First-principles data

Rb2AsOF5 (space group I4mm)
functional: r²SCAN
density-of-states mass of conduction electrons: 0.81 m0
Nc at 300 K: 1.8e+19 cm⁻³
energy separation to the next conduction band: 3.49 eV
valence-band hole effective mass: 6.8 m0
mdh*: 19 m0
effective density of states in the valence band at 300 K: 2.1e+21 cm⁻³

half-Heusler MnPdSb (space group F-43m)
functional: r²SCAN
closest Mn–Pd contact distance: 2.69 Å
closest Pd–Sb contact distance: 2.69 Å